| Formula | Case | Functional | Remark | Result |
|---|---|---|---|---|
| SiCl$_{3}$F* dissociation to SiCl$_{2}$F* + Cl* on the NiSi(111) surface exposing both Ni and Si | - | harmonic transition-state theory on rev-vdW-DF2 | this method missed its lab check on barriers | log10 of the forward rate constant in s⁻¹ at 200 °C 6.4; log10 of the forward rate constant in s⁻¹ at 300 °C 7.4; log10 of the forward rate constant in s⁻¹ at 400 °C 8.2; common logarithm of the rate constant of the back reaction in s⁻¹ per site, at 300 °C and unit coverages -4.9; log₁₀ of the surface reaction probability per collision from the gas phase at 300 °C -5.6 |
| AlH$_{2}$Br* dissociation to AlHBr* + H* on the Al$_{3}$Sc(111) surface exposing both Al and Sc | - | harmonic transition-state theory on optB88-vdW//rev-vdW-DF2 | the same calculation in rev-vdW-DF2 missed its lab check on barriers | log10 of the forward rate constant in s⁻¹ at 200 °C 12.9; log10 of the forward rate constant in s⁻¹ at 300 °C 12.9; log10 of the forward rate constant in s⁻¹ at 400 °C 12.9; common logarithm of the rate constant of the back reaction in s⁻¹ per site, at 300 °C and unit coverages 9.2; log₁₀ of the surface reaction probability per collision from the gas phase at 300 °C 0.0 |
| a-InGaZnO$_{4}$ at a low density of 5.24 g/cm³ | O atom (bonded to 1 In and 2 Ga; 3.25 Å from the defect) at an O vacancy holding one H (charge -1; as H on metal; the missing O was bonded to 2 In and 1 Ga; nearest metals In at 1.6 Å, In at 2.0 Å, In at 2.9 Å, In at 3.5 Å and Ga at 3.5 Å) | HSE06 on r²SCAN geometries | such values missed their lab check; a learned potential made the glass; metals trap two of the electrons, and in HSE06 such forms are almost never as stable as charge +1 | ¹⁷O quadrupolar coupling constant C_Q 5.54 MHz |
| HCl attack on a Sc(OH)F(H$_{2}$O)-OSc(OH)$_{2}$(H$_{2}$O) cluster representing Sc$_{2}$O$_{3}$ with Sc–O bond rupture in aqueous medium | 3 further explicit waters, etchant at 1 mol/L, its parts already together, a path on which the metal first binds the new group | r²SCAN-D4/SMD//B3LYP-D4 | this method missed its lab check; the vibrations don't confirm a saddle; includes the metal's uptake of water; the metal may hold too few waters; forms with a further bridge, which can be much lower, were left out | ΔG$_{TS1}$ relative to the sum of the isolated reactants (Sc–Cl bond making, T = 25 °C) -76.2 kJ mol⁻¹ |
| C-doped GaAs (F-43m, 3.4×10²⁰ cm⁻³, 1.56% of Ga sites substituted) | periodic array of neutral dopants, at the undoped r2SCAN lattice, no spin-orbit coupling | r2SCAN meta-GGA | not checked against measurements; its carriers are neither clearly free nor bound | ratio of doped to pristine conduction band velocity where E$_{F}$ would lie with one electron per dopant, corrected for the array's zone folding 0.75; spectral weight of the unfolded conduction band at the level corresponding to one electron per dopant 84 %; contribution of carbon orbitals to the conduction band at the hypothetical Fermi surface for one electron per dopant 3.6 %; wavefunction weight of the undoped conduction band on the replaced atom, at the nominal Fermi level for one electron per impurity atom 0.9 % |
| rhombohedral molybdenum disulphide | Fe$_{\mathrm{Mo}}$ defect, in the growth that favours it most, with chemical potentials relative to the elements of -0.44 eV for Fe and -1.71 eV for Mo | r²SCAN+rVV10 with HSE06 band edges | the defect may not keep this charge in a larger cell; not checked against measurements | E$_{form}$ at the VBM (q = +2) 2.35 eV |
| free-standing Hf$_{0.5}$Zr$_{0.5}$O$_{2}$ slab (parent phase: tetragonal P42/nmc, orientation: (001), cation layers: 4) | indexed on a 3.6 × 3.6 × 5.2 Å cell, Hf and Zr in alternate planes, with 2 × (O replaced by 2 F) on each face per 26 Å² cell | one-shot HSE06 on r²SCAN+rVV10 orbitals and geometries | not checked against measurements; the film left that phase as it relaxed, and what it became depends on the search | excess energy normalised to surface area, averaged over both sides, taking the crystal and free HF and H$_{2}$O at 0 K as zero -1.250 J/m2; energy measured from bulk monoclinic (P21/c) and reservoirs of free HF and H$_{2}$O at 0 K -374.5 meV per cation; total-energy change per oxygen atom of the bare film replaced by 2 F, with uptake of HF and release of H$_{2}$O (exothermic if negative) -2.025 eV |
| the first transition state in the aqueous cleavage of the Ga-O bond of Ga(OH)2(H2O)-OGa(OH)2(H2O) (a cluster model of Ga2O3) by acetic acid | 3 further explicit waters, etchant at 1 mol/L, a path on which the metal first binds the new group; at this point: Ga-O forms and H transfer | ωB97M-V/SMD//B3LYP-D4 | - | Wiberg bond index of the Ga–O bond to the leaving group 0.49; intrinsic atomic orbital (IAO) charge on the Ga center 1.37 e; leaving-oxygen IAO charge -0.81 e; Wiberg index of the developing Ga···O bond 0.11 |